DFT results

amorphous Al₂O₃ surface with F at an areal density of 7.2 atoms/nm², Al atom (bonded to 3 Cl, and to F of the surface) of intact adsorbed AlCl3, coverage 0.90 per nm²
functional: HSE06 ΔSCF on r2SCAN+rVV10 geometries
remark: not checked against measurements; one small patch, and a learned potential made the glass; the surface is metastable, as it has a lower form; a bond of the surface opens
core-level Al 2p3/2 binding-energy shift (relative to Al bonded to 3 Cl in gaseous AlCl3): -0.92 eV